DFT results

B3LYP-D4/C-PCM with no outer waters predicts that aqueous-phase [Ag(C$_2$H$_7$NO)(H$_2$O)]+ (distorted T-shaped, singlet, ligand bound by 1 alcohol OH and 1 amine N, protonated at coordinated alcohol O; ligand, in any protonation state: ethanolamine) has a highest harmonic wavenumber of 3817 cm-1.
B3LYP-D4/C-PCM with no outer waters predicts that [FeCl$_3$(OH)]⁻(aq) (tetrahedral, sextet) has a highest harmonic wavenumber of 3778 cm-1.